Computed values

## Y2InSn3 [Amm2]
r²SCAN results
density: 6.87 g cm⁻³
E<sub>compound</sub> − E<sub>competing</sub> phases: 25 meV per atom
cohesive energy of the solid: 4.02 eV atom⁻¹
total DOS at the Fermi energy: 0.52 per eV per atom

## Ba<sub>3</sub>CaSn<sub>2</sub>O<sub>6</sub> [P-3m1, no. 164]
HSE results
calculated electronic band gap: 2.56 eV

## YGe<sub>3</sub> [Cmcm, no. 63]
r2SCAN+rVV10 results
degree of elongation of the equilibrium particle shape: 1.04
ECS flatness: 1.08
percentage area of the main crystallographic form in the equilibrium habit: 26 %
weighted surface energy γ̄ (Wulff shape): 1.121 J/m²
E<sub>form</sub> (5 nm NP): -0.328 eV atom⁻¹
sphericity of the Wulff shape: 0.96

## anti-K2NiF4-type Ba<sub>4</sub>Bi<sub>2</sub>O
r²SCAN results
formation enthalpy: -1.70 eV atom⁻¹

## Lu<sub>2</sub>Zr<sub>2</sub>O<sub>7</sub> [C2/m, no. 12]
DD-r2SCANH with spin-orbit coupling results
calculated electronic band gap: 7.02 eV

## CeHf7O16 [P1]
HSE06 (on a learned potential's structures, which DFT didn't relax again where its forces were small, with any size correction from that potential's own relaxations, and in HSE06's lattice) results
remark: here with no correction for the supercell's size
HSE06 hybrid-functional diffusion barrier of oxygen vacancies along the easiest route: 0.99 eV

## Mn [I-43m, no. 217]
r²SCAN results
calculated electronic band gap: 0.00 eV
experimental value: band gap = 0 eV (α, a metal, no gap)

## Rh<sub>6</sub>CuGa<sub>5</sub> [Cmmm, no. 65], (132)-oriented surface
r²SCAN results
specific surface energy: 1.74 J/m²

## LiBaSb [P6<sub>3</sub>/mmc, no. 194]
r2SCAN+rVV10 results
incompressibility: 34 GPa

## Ba3(PO4)2 [R-3m]
r²SCAN results
magnetic moment: 0.00 μ_B/atom

## Nb<sub>3</sub>B<sub>2</sub> [P4/mbm, no. 127], (211)-oriented surface
r²SCAN results
specific surface energy: 3.13 J/m²

## ZnAlSbTe [R3m, no. 160]
DD-RSH-CAM with spin-orbit coupling results
calculated lowest direct band-to-band transition energy minus band gap in DD-RSH-CAM: 0.03 eV

## Ba3La4O9 [Cc], (11-1) surface
r²SCAN results
specific surface energy: 0.79 J/m²

## MgPd3Ga2 [P-3m1]
r²SCAN results
density: 9.02 g cm⁻³
E<sub>compound</sub> − E<sub>competing</sub> phases: 14 meV per atom
cohesive energy of the solid: 3.96 eV atom⁻¹
total DOS at the Fermi energy: 0.34 per eV per atom

## MnHf7O16 [P1]
r2SCAN0 results
remark: the magnetic order is undecided
magnetic moment: 0.12 μ_B/atom

## HgCrTeO<sub>6</sub> [C2/c, no. 15], (11-2)-oriented surface
r2SCAN+rVV10 results
remark: about 0.5 eV less on a face of like energy
electron affinity (semilocal DFT): 6.25 eV
VBM depth below vacuum (semi-local functional): 7.11 eV